DFT results

Calculations on C1 Ni1 Sc1 [P42/mmc, #131] with r2SCAN yield a reflectivity at 450 nm of 46 %, a reflectivity at 550 nm of 45 %, a reflectivity at 633 nm of 49 % and a reflectivity at 650 nm of 50 %.
With r2SCAN, we obtain for Au2InBi [Pmmn] a reflectivity at 450 nm of 70 %, a reflectivity at 550 nm of 75 %, a reflectivity at 633 nm of 78 % and a reflectivity at 650 nm of 78 %.